First-principles data

1. amorphous 2:1:1 indium-gallium-zinc oxide, In atom (neighbours O at 2.08, 2.09, 2.12, 2.17 and 2.22 Å; nearest metal Zn at 3.02 Å; 2.47 Å from the defect) at an O vacancy (charge +2; the missing O was bonded to 2 In and 2 Ga; nearest metals In at 2.2 Å, In at 2.5 Å, Ga at 2.5 Å, Ga at 2.6 Å and In at 3.0 Å): r2SCAN ΔSCF (remark: not checked against measurements; a learned potential made the glass; includes a lasting rearrangement of the glass; without the cell's charged background, about 0.2 eV higher per unit of positive charge) core-level In 3d binding-energy shift (relative to its element's mean in the defect-free film) 0.12 eV
2. amorphous InGaZnO4 with a low mass density of 4.75 g cm⁻³, In atom (with a share of the trapped electrons; neighbours O at 2.19 and 2.44 Å; nearest metal Zn at 3.35 Å; 2.91 Å from the defect) at an O vacancy holding one H (charge -1; as H on metal; the missing O was bonded to 3 In; nearest metals In at 2.0 Å, In at 2.6 Å, In at 2.9 Å, Zn at 3.1 Å and In at 3.6 Å): r2SCAN ΔSCF (remark: not checked against measurements; a learned potential made the glass; metals trap two of the electrons, and in HSE06 such forms are almost never as stable as charge +1; without the cell's charged background, about 0.2 eV higher per unit of positive charge) core-level In 3d binding-energy shift (relative to its element's mean in the defect-free film) 0.12 eV
3. amorphous 3:1:2 indium-gallium-zinc oxide, In atom (neighbours O at 2.03, 2.08, 2.10, 2.16 and 2.49 Å; nearest metal Zn at 3.25 Å), defect-free, quenched sample 3: r2SCAN ΔSCF (remark: not checked against measurements; a learned potential made the glass) core-level In 3d binding-energy shift (relative to its element's mean in the defect-free film) -0.15 eV
4. amorphous HfO2 film on amorphous In3GaZn2O8, In atom (bonded to 4 O at 2.06 to 2.20 Å and 1 N at 2.20 Å; bonded to the added N; 3.1 Å into the amorphous In3GaZn2O8 from the interface) at N on O's site with added H (charge 0; 2.4 Å into the amorphous In3GaZn2O8 from the interface) in a stack: r2SCAN ΔSCF on HSE06 geometries (remark: atoms' shifts narrowly missed their lab check; one small model of the interface; a lower structure may be missing) core-level In 3d binding-energy shift (relative to the same atom without the defect) -0.15 eV